Calculated properties

GaAl2As3, (010) film, about 12 Å thick ({110} on the underlying cubic axes), with Sb for the outermost As / HSE06@PBE / calculated smallest direct gap: 1.555 eV
monoclinic ordered W₀.₂₅Mo₀.₇₅S₀.₂₅Se₁.₇₅ (space group Cm), nanosheet, layer count 1 / r2SCAN+D3(BJ) (remark: doubtful) / electron affinity: 4.03 eV
Ag5NiSn2 (space group Pmm2) / r2SCAN / density of states within about 0.4 eV of the Fermi level: 0.364 states/eV per atom
hexagonal TaWSe₄ (space group P6̄m2), Sc_Ta, 1/4 substitution / PBE+D3(BJ) / substitution energy: -0.67 eV
(100)-oriented tetragonal ordered AgIn₀.₅Ga₀.₅Se₂ surface (space group I4̄), 12.0 Å thick film / HSE06@PBE / electron affinity: 5.01 eV
BiSb3Te6 (space group Cm), neutral Te vacancy (site 5 of 6), 30-atom cell, from the pure elements / PBE+D3(BJ) / formation energy: 1.59 eV
(001)-oriented cubic MnTe₂ surface (space group Pa3̄), 12.6 Å thick film / PET-OMat-S (machine-learned potential) / surface energy: 0.51 J/m²
hexagonal Ba₄Nb₂O₉ (space group P6₃/m), Zr_Nb, 1/4 substitution / PBEsol / lattice constant a: 6.102 Å / lattice constant c: 16.57 Å / mean distance from the doped site to its 3 nearest neighbours: 1.994 Å / change in volume per atom: 1.349 %